Simulation summary

LDA + Kubo-Greenwood on PBEsol geometries run on Ta (Im-3m, #229), argon atoms randomly occupying tantalum lattice sites, concentration of 3.0 per 100 host sites, no thermal vibrations, isotropic average (remark: many defects may have changed form on relaxing) finished: residual resistivity ρ0 = 22.0 micro-ohm cm, specific residual resistivity of the defects ρ0/c = 7.3 μΩ cm per % of sites
rev-vdW-DF2 run on SiH2N(CH3)2(ads) → SiHN(CH3)2(ads) + H(ads) on tetragonal MoSi2(110) (Mo/Si termination) (remark: this method missed its lab check) finished: forward barrier Ea,fwd, referenced to the adsorbed reactant = 0.35 eV
DFT-r2SCAN run on amorphous gallium zinc oxide with an atomic Ga:Zn ratio of 2:1, O atom (bonded to 2 Ga and 1 Zn; 3.55 Å from the defect) at interstitial H (charge -1; as a hydroxyl; nearest metals Ga at 2.4 Å, Ga at 2.6 Å, Ga at 2.9 Å, Zn at 3.0 Å and Ga at 3.1 Å) (remark: not checked against measurements; a learned potential made the glass; metals trap two of the electrons; without the cell's charged background, about 0.2 eV higher per unit of positive charge; with the core hole its sign may differ) finished: initial-state O 1s core-level binding energy shift relative to the O average in the defect-free film = 0.18 eV, O 1s BE shift (initial state only, same atom, defective minus pristine) = -0.16 eV
RPBE run on a 3-atom Al cluster on bare C54-TiSi2(001), lowest form found, unreacted with the surface (remark: the same calculation in r2SCAN+rVV10 missed its lab check; the thin slab distorts; the surface is metastable, as it has a lower form) finished: E_form per atom (vs. bulk metal) = 0.03 eV, mean adsorption energy per atom relative to free atoms (positive = exothermic) = 3.13 eV
rev-vdW-DF2 run on atomic I adsorbed on Si-terminated CoSi2(111) precovered with 4.0 (Cp) per nm², 1.49 nm² cell (remark: the layer rearranges into a higher form than its reference, and a lower one may exist; the layer has a lower arrangement that the search missed) finished: adsorbate net charge from Bader charge analysis = -0.30 e, ΔΦ_ads = 0.17 eV, upper end of the adsorbate's harmonic vibrational spectrum = 106 cm^-1
ωB97M-V/SMD//B3LYP-D4 run on the aqueous cleavage of the Si-O bond of Si(OH)3-OAs(OH)2 (a cluster model of arsenic-doped oxide) by OH⁻ with N(CH3)4⁺, 3 further explicit waters, etchant at 1 mol/L, its parts already together, associative path (remark: this method missed its lab check) finished: Gibbs free energy of the reactant complex relative to the separated reactants at 25 °C = -20.7 kJ/mol, ΔG_TS1 referenced to the separate reactants (Si–O bond making and H transfer, T = 25 °C) = 22.8 kJ/mol, free energy of the adduct intermediate relative to the isolated reactants at 25 °C = 2.3 kJ/mol, ΔG‡(TS2) with respect to the separated reactants for Si–O bond scission at 25 °C = 13.1 kJ/mol, relative free energy of the product complex (PC) at 25 °C, with the sum of the isolated reactants set to zero = -21.3 kJ/mol
rev-vdW-DF2//r2SCAN+rVV10 run on α-quartz SiO2(10-10) with 7.6 vicinal silanols per nm², after adsorbing 6.1 HCl per nm², A = 1.31 nm² per surface cell finished: shift of the vacuum level from the unmodified surface, relative to the potential deep in the slab = 0.69 eV
rev-vdW-DF2 run on solid Pt(C9H5F5NO)2 (C9H5F5NO has SMILES [O-]C(=Cc1ccccn1)C(F)(F)C(F)(F)F), molecular crystal, space group P21/c, 2 formula units per primitive cell, hypothetical packing copied from the Pd analogue finished: lowest optical phonon frequency at Γ = 23 cm^-1
r2SCAN+rVV10 run on β-Si3N4(10-10) surface with 4.5 NH2 groups and 4.5 NH groups per nm², etch step (*N)2SiF2 + HCl(g) → (*N)SiClF2 + *NH (HCl breaking the Si-N back bond; once the site has reacted with 1 HF), 1.32 nm² slab model (remark: not checked against measurements; a proton is already shared or passed in the adsorbed state) finished: adsorption energy ΔE_ads of the unreacted species (more negative = more strongly bound) = -1.26 eV
DFT-r2SCAN run on amorphous indium gallium oxide with an atomic In:Ga ratio of 1:2, Ga atom (bonded to 5 O; to 4 O without the defect; 3.85 Å from the defect) at an O vacancy holding two H (charge 0; as two H on metals; the missing O was bonded to 2 Ga; nearest metals Ga at 1.7 Å, Ga at 1.9 Å, Ga at 2.6 Å, In at 3.4 Å and In at 3.5 Å) (remark: such values missed their lab check; a learned potential made the glass; includes a lasting rearrangement of the glass) finished: ⁷¹Ga C_Q = 16.3 MHz, EFG tensor asymmetry = 0.86
r2SCAN-D4/SMD//B3LYP-D4 run on H3O⁺-promoted hydrolysis of the Ge–O bond of the SiGe oxide model cluster GeF3-OSiH3 in water, associative pathway, 3 additional explicit waters, etchant concentration 1 mol/L (remark: this method missed its lab check; no saddle was found, so a constrained structure stands in for it) finished: ΔG_TS1 referenced to the separate reactants (Ge–O bond making and H transfer, T = 25 °C) = 32.4 kJ/mol
ωB97M-V/SMD//B3LYP-D4 run on aqueous cleavage of the Si-As bond of SiF3-AsH2 (a cluster model of arsenic-doped silicon) by HF, associative pathway, 3 additional explicit waters, etchant concentration 1 mol/L (remark: this method missed its lab check) finished: electronic energy of the reactant complex relative to the isolated reactants = -16.3 kJ/mol, ΔE_elec of TS1 (Si–F formation, H transfer) vs. separated reactants = -12.3 kJ/mol, electronic energy of INT1 (adduct) relative to the isolated reactants = -50.9 kJ/mol, second-transition-state electronic energy ΔE measured from the isolated reactants (Si–O bond making) = -14.4 kJ/mol, electronic energy of the second reaction intermediate (adduct) measured from the reactants at infinite separation = -27.1 kJ/mol, ΔE‡_elec (separated reactants → TS3, Si–As bond rupture with H transfer) = -14.8 kJ/mol